Computed values

Compound; System; Theory; Remark; Result
clean (100)-oriented TiN surface; "reaction Mo(CO)6 → Mo(CO)5* + CO* at a full inhibitor layer of butyltrihydroxysilane (bound by Si(nBu)(OH)3 → SiC4H11O3* + ½ H2; 5.6 per nm²), less one molecule per cell,, supercell area 1.78 nm², p_gas = 10 Pa"; transition-state theory on rev-vdW-DF2//r2SCAN+rVV10; "not checked against measurements; a surface atom is drawn up, over an unknown barrier; from a constrained structure, not a true saddle; its electronic state is in doubt; with estimated vibrations"; lg(k/s⁻¹) for the reaction starting from the adsorbed state, 250 °C -52.5
amorphous HfO2 with 6.7 OH per nm²; reaction O-H* + SiCl4 → O-SiCl3* + HCl, 1.19 nm² cell, gas at 10 Pa; transition-state theory on rev-vdW-DF2//r2SCAN+rVV10; "this method missed its lab check on sticking probabilities; a lower path may exist; an adduct forms first, over the path's highest saddle; one patch of a glass that a learned potential made; the saddle may be that of another motion"; "log10(r_net / s⁻¹) per site at 150 °C, competing reactions neglected -0.7; log10(r_net / s⁻¹) per site at 250 °C, competing reactions neglected -0.5; log10(r_net / s⁻¹) per site at 350 °C, competing reactions neglected -0.3; log10(r_net / s⁻¹) per site at 450 °C, competing reactions neglected -0.1"
a-SiO2 in the dried state (surface concentration of free OH: 1.4/nm²) with Si sites that are strained and exposed; "reaction Ru(tmm)(CO)3 → Ru(tmm)(CO)2* + CO (Ru(tmm)(CO)3 = tricarbonyl(trimethylenemethane)ruthenium) at a full inhibitor layer of (dimethylamino)trimethylsilane (bound by SiMe3(NMe2) → SiC3H9* + C2H6N*; 0.7 per nm²), A = 1.45 nm² per cell"; ωB97M-V//r2SCAN+rVV10; "not checked against measurements; one patch of a glass that a learned potential made; the slab has a lower form"; "transition-state energy relative to the separated reactants 0.69 eV; activation barrier from the adsorbed state 1.49 eV; ΔE_TS = E_TS(with inhibitor) − E_TS(without inhibitor), best site on each surface -0.30 eV; adsorbed-product state energy with respect to the isolated reactants 0.32 eV; overall energy change of reaction from isolated reactants to isolated products 0.53 eV"
clean Ru(0001); "reaction Ru(acac)3 → C15H20O6Ru* + H* (by C-H scission; Ru(acac)3 = tris(acetylacetonato)ruthenium) at a full inhibitor layer of acetic acid (bound by AcOH → C2H3O2* + ½ H2; 7.6 per nm²), A = 1.57 nm² per cell"; optB88-vdW//r2SCAN+rVV10; "not checked against measurements; a higher saddle may lie on the way; the inhibitors move aside, over an unknown barrier"; "transition-state energy relative to the separated reactants 2.01 eV; activation barrier from the adsorbed state 2.89 eV; ΔE_TS = E_TS(with inhibitor) − E_TS(without inhibitor), best site on each surface 4.73 eV"
clean W(110); "MoF6 adsorbed on a full inhibitor layer of butanethiol (bound by BuSH → C4H9S* + ½ H2; 6.1 per nm²), A = 1.48 nm² per cell"; transition-state theory on r2SCAN+rVV10; "not checked against measurements; each molecule is taken to wait as the bound ion; the adsorbed precursor is ionized, so this holds only at about one per cell; with estimated vibrations"; "Arrhenius activation energy of molecular desorption at 400 °C 1.52 eV; log10 of the frequency factor for molecular desorption in s⁻¹ at 400 °C 15.3; lg(k_des/s⁻¹), molecular desorption, T = 250 °C 0.6; lg(k_des/s⁻¹), molecular desorption, T = 400 °C 3.9; lg(k_des/s⁻¹), molecular desorption, T = 550 °C 6.0"
bare Cu(111); "reaction Ru(EtCp)(NC4H4) → Ru(EtCp)* + NC4H4* (Ru(EtCp)(NC4H4) = (ethylcyclopentadienyl)(pyrrolyl)ruthenium) at a full inhibitor layer of aniline (bound by aniline → C6H6N* + ½ H2; 5.4 per nm²), less one molecule per cell,, 1.48 nm² cell"; optB88-vdW//r2SCAN+rVV10; "not checked against measurements; a surface atom is drawn up, over an unknown barrier"; adsorbed-product state energy with respect to the isolated reactants 0.94 eV